Simulation summary

| crystal | space group | functional | calculated E$_{g}$^dir [eV] | experimental value |
|---|---|---|---|---|
| AgGaSe$_{2}$ | P-4m2, No. 115 | hybrid DFT (HSE06) | 0.95 | AgGaSe2 (I-42d): band gap = 1.8 eV |
| RbAlC | C2/m, No. 12 | hybrid DFT (HSE06) | 1.87 | - |
| TlCrCl3 | C2/c | hybrid DFT (HSE06) | 3.13 | - |
| AlNbSe4Br4 | P-1, triclinic | hybrid DFT (HSE06) | 0.53 | - |